DFT results

| Formula | Space group | Method | Remark | Formation energy [eV/atom] |
|---|---|---|---|---|
| Cl3 Li1 | R3̄m | MACE-MPA-0+D3(BJ) (machine-learned potential) | - | -1.11 |
| Ag1 Ba1 Bi1 Te3 | P2₁/m | LDA | doubtful: it includes the strain energy of another functional's geometry | -0.67 |
| Al1 P1 Pb1 | P3m1 | PET-OMat-S (machine-learned potential) | - | -0.23 |
| Na2ClI | I-42d | LDA | doubtful: it includes the strain energy of another functional's geometry | -1.63 |
| Pb1 Se1 Sn1 Te1 | P2₁/m | PBEsol | - | -0.41 |
| Cd1 I6 Pb2 | P3̄1m | PET-OMAD-S+D3(BJ) (machine-learned potential) | - | -0.90 |
| Nb3 Pt2 Ta5 | Amm2 | HSE06 | - | -0.28 |
| Al1 N4 Sc1 Y2 | Pmmm | vdW-DF3-opt2 | - | -1.61 |
| Al2Se2Te | I41md | PET-OMAD-S (machine-learned potential) | - | -0.68 |
| Bi1 O6 Sb1 Sr2 | C2/m | r2SCAN | - | -2.23 |
| Al1 Ir3 Si2 | P4/mmm | r2SCAN | - | -0.58 |
| ZnCd3O8 | R-3 | r²SCAN+rVV10 | - | -0.76 |
| Mn1 Pt2 | Immm | MACE-MPA-0 (machine-learned potential) | not the ground state | -0.31 |
| Au2 Ba1 Ga1 Zn1 | I4̄m2 | PET-OMat-S (machine-learned potential) | - | -0.54 |
| NbIrSn | F-43m | RPA@r²SCAN | - | -0.61 |
| Cu3 Ga1 Ti2 | R3̄m | PET-OMat-S (machine-learned potential) | - | -0.19 |
| C4 Hf2 Si1 Ti1 | P3m1 | LDA | doubtful: it includes the strain energy of another functional's geometry | -0.14 |
| Hf1 N2 Nb1 | Pmmn | r2SCAN | - | -1.52 |
| Au1 Ta1 | P4/nmm | r2SCAN | - | -0.08 |
| Ag2 Ba1 Ca1 Cu2 | P3̄m1 | HSE06 | - | -0.15 |
| Ge1 Ir2 Sn1 Te8 | P1̄ | LDA | doubtful: it includes the strain energy of another functional's geometry | -0.20 |
| C2 N4 Nb1 Ti5 | Amm2 | HSE06 | doubtful: it includes the strain energy of another functional's geometry | -0.99 |
| Pd9Al2Sn | P-3m1 | HSE06 | - | -0.72 |
| Br3 Cl1 Ti1 | Cc | r²SCAN+D3(BJ) | - | -1.63 |
| Mg3 O4 Zn1 | P4/mmm | PBEsol | - | -2.43 |
| Mo1 S6 Se2 Sn3 | C2/m | PET-OMat-S (machine-learned potential) | - | -0.36 |
| ScGaAl2N4 | Cmmm | LDA | - | -1.42 |
| Mg3 Rh2 Sc3 | P6̄2m | PBEsol | - | -0.46 |
| Cu2 Mo1 | R3̄m | PET-MAD-S 1.6 (machine-learned potential) | - | 0.33 |
| Al4 Ga2 P3 Sb3 | P3m1 | r2SCAN | - | -0.34 |
| Ca1 Sb1 Sn2 | P4/mmm | r²SCAN+D3(BJ) | - | -0.43 |
| Al4 Ca3 Zn2 | P6̄2m | PBEsol | - | -0.26 |